Computed values

H2 adsorbed on dried amorphous SiO2, with strained, exposed Si and 1.4 free OH per nm², coverage 0.69 per nm², intact by HSE06-D3//r2SCAN+rVV10 (remark: the same calculation in r2SCAN+rVV10 missed its lab check; one small patch, and a learned potential made the glass; the surface is metastable, as it has a lower form) => E$_{ads}$ (negative for stable adsorption) -0.11 eV
polar orthorhombic (Pca21) HfO$_{2}$ with Sr on 3.12% of the cation sites and compensating vacancies on 1.56% of the O sites, (001) film, -1% biaxial strain, one Hf$_{31}$SrO$_{63}$ SQS by r2SCAN+rVV10 (remark: not checked against measurements) => cell length a 5.191 Å, b-axis length 4.972 Å, c 5.100 Å
SiH$_{2}$F(a) → SiH$_{2}$(a) + F(a) on the Si-terminated (112) face of the tetragonal polymorph of WSi$_{2}$ by optB88-vdW//rev-vdW-DF2 (remark: the same calculation in rev-vdW-DF2 missed its lab check) => transition-state energy relative to the adsorbed reactant 0.75 eV
a free-standing (110) film of 8 cation layers cut from zinc blende (F-43m) ZnO, indexed on a 4.5 × 4.5 × 4.5 Å cell, bare by r2SCAN+rVV10 (remark: not checked against measurements) => absolute in-plane polar displacement of the cations with respect to the anions at mid-film 0.022 Å, abs. OOP polar displacement, cations vs. anions, film center 0.000 Å